First-principles data

| formula | symmetry | method | frequency of the lowest Γ-point optical mode (negative values denote imaginary frequencies) [cm-1] |
|---|---|---|---|
| RbPbI3 | R-3c | PET-OMat-S (machine-learned potential) | -29.67 |